## In2Se5 (space group C2/m), (10-1) surface
r2SCAN+rVV10 results
remark: perhaps lowered by a distortion
surface energy γ: 0.2 J/m^2